a single Pd adatom at a close-packed step of fcc Co(100) by r2SCAN+rVV10 (remark: this method missed its lab check on barriers) → diffusion barrier for hops on the terrace above the step 0.611 eV, step-edge diffusion barrier (hopping along the step's foot) 0.272 eV, interlayer hopping barrier E_a, upper step edge → lower terrace 0.858 eV, E_ES (hopping), descent saddle relative to terrace saddle 0.229 eV, step-descent barrier by exchange, from the upper step edge 0.774 eV, additional step-edge barrier for exchange descent, taken as descent saddle energy minus terrace saddle energy 0.145 eV